DFT results

| compound | symmetry | system | functional | remark | result |
|---|---|---|---|---|---|
| tetragonal NdBi<sub>2</sub>O<sub>4</sub>I | P4/mmm | oxygen on the iodine site (O<sub>I</sub>), in the growth that favours it most | r2SCAN with HSE06 band edges | - | formation energy with Fermi level at valence band top (charge +1) 0.65 eV; formation energy with Fermi level at valence band top (charge -1) 2.41 eV |
| (010) orthorhombic Ag<sub>2</sub>TeS<sub>3</sub> surface | Cmc2<sub>1</sub> | outermost layer S, subsurface Te and Ag<sub>2</sub>S<sub>2</sub> | r2SCAN+rVV10 | - | tensile surface stress averaged over directions 0.1 N/m |
| orthorhombic Si<sub>2</sub>Se | Cmcm | antimony-for-selenium substitution (Sb<sub>Se</sub>) | r2SCAN+rVV10 with HSE06 band edges | further charges may be stable | unpaired electrons (charge 0) 1 |
| (001) tetragonal SrMnSb<sub>2</sub> surface | P4/nmm | outermost layer a half layer of Sb, subsurface Sr | r2SCAN+rVV10 | - | moment within spheres of topmost atoms (Mn) 4.05 μB |
| Ag6SiO4(SeO4) | I41/amd | N on O's site, site 16h at 0 0.06 0.82 | hybrid DFT (HSE06) | - | transition level above valence band (0/-1) 0.77 eV; transition level below conduction band (0/-1) 0.04 eV |
| (001) orthorhombic TlI surface | Cmcm | outermost layer TlI, subsurface TlI | r2SCAN+rVV10 | - | surface energy 0.3 J/m2 |
| 4H-SiC | - | beryllium-phosphorus pair (Be<sub>Si</sub>–P<sub>Si</sub>) | hybrid DFT (HSE06) | - | net spin moment (charge 0) 1 μB; net spin moment (charge -1) 0 μB |
| m-HfO<sub>2</sub> | - | indium-lithium pair (In<sub>Hf</sub>–Li<sub>i</sub>) | PBE0 | - | transition level above valence band (+1/0) 0.68 eV |
| zinc-blende CdTe | F-43m | P on Te's site next to a vacancy of Te | DFT (r2SCAN) | the host may rearrange around P_Te–v_Te(-1) | metastable transition level above valence band (0/-1) 0.50 eV |
| MgGeO<sub>3</sub> ilmenite | - | oxygen vacancy (V<sub>O</sub>) | r2SCAN with HSE06 band edges | - | transition level above valence band (+2/+1) 3.13 eV; transition level below conduction band (+2/+1) 2.80 eV; transition level above valence band (+1/0) 3.29 eV; transition level below conduction band (+1/0) 2.65 eV; transition level above valence band (0/-1) 5.71 eV; transition level below conduction band (0/-1) 0.23 eV |
| quartz (SiO<sub>2</sub>) | P3<sub>2</sub>21 | carbon-sulfur pair (C<sub>O</sub>–S<sub>O</sub>) | PBE0 | C_O–S_O(+3) may not be converged; the host may rearrange around C_O–S_O(+2) | transition level above valence band (+3/+2) 0.56 eV |
| (001) monoclinic Y<sub>2</sub>Rh<sub>2</sub>In<sub>3</sub> surface | C2/m | outermost layer Y, subsurface Rh | DFT (r2SCAN) | - | work function 3.2 eV |
| MgCdTe2 | Pmn21 | Mg vacancy | hybrid DFT (HSE06) | further charges may be stable | transition level above valence band (+2/0) 0.47 eV; transition level below conduction band (+2/0) 1.88 eV; transition level above valence band (0/-2) 0.83 eV; transition level below conduction band (0/-2) 1.52 eV |
| Au<sub>3</sub>In<sub>0.25</sub>Sc<sub>0.75</sub> | Pmmn | substitutionally disordered alloy | DFT (r2SCAN) | - | energy of formation -0.5 eV/atom |
| orthorhombic MoCoB | Pnma | dilute limit of Cu doping | DFT (r2SCAN) | it replaces Co; with a chemical potential of 0.0 eV for the replaced atom | heat of solution from its element 0.89 eV |
| tetragonal MgGeAs<sub>2</sub> | I-42d | arsenic vacancy (V<sub>As</sub>), in the growth that favours it most | r2SCAN with HSE06 band edges | - | formation energy with Fermi level at valence band top (charge -3) 6.78 eV |
| monoclinic AlVO<sub>4</sub> | C2/m | vanadium self-interstitial | r2SCAN with HSE06 band edges | further charges may be stable | transition level above valence band (+2/+1) 2.56 eV; transition level below conduction band (+2/+1) 1.32 eV; transition level above valence band (+1/0) 3.06 eV; transition level below conduction band (+1/0) 0.81 eV |
| C40 NbSi2 | P6222 | dilute Ni solute | DFT (r2SCAN) | it replaces Si; with a chemical potential of -0.3 eV for the replaced atom | heat of solution from its element 0.75 eV |
| orthorhombic Ge<sub>4</sub>Se<sub>9</sub> | Pca2<sub>1</sub> | arsenic-for-selenium substitution (As<sub>Se</sub>), site 4a at 0.15 0.3 0.09, in the growth that favours it most | r2SCAN+rVV10 with HSE06 band edges | - | formation energy with Fermi level in mid gap 1.53 eV |
| (11-1) monoclinic ZnNiP<sub>4</sub>O<sub>12</sub> surface | C2/c | outermost layer a half layer of O, subsurface Zn (out of ZnO), O, PO, O, O, O, PO, P (out of PO) and O, from the bulk band edges | hybrid DFT (HSE06) | - | ionization energy 10.2 eV |
| Cr0.5Mn0.5Si | P213 | random alloy | DFT (r2SCAN) | - | volume 12 Å³/atom |
| (100) tetragonal MnCuAs surface | - | outermost layer a half layer of MnCuAs, subsurface MnCuAs | DFT (r2SCAN) | - | surface energy 0.9 J/m2 |
| Nb5Si3B | P63/mcm | (10-11) surface, ending in Nb2B over NbSi and, on the other side, ending in NbSi over NbSi and NbSi | DFT (r2SCAN) | - | mean surface energy 2.61 J/m²; mean tensile surface stress averaged over directions 2.0 N/m |
| tetragonal Sr<sub>2</sub>ZnMoO<sub>6</sub> | I4/m | terbium-for-strontium substitution (Tb<sub>Sr</sub>) | r2SCAN with HSE06 band edges | further charges may be stable | unpaired electrons outside 4f shells (charge +1) 0.00; unpaired electrons outside 4f shells (charge 0) 1 |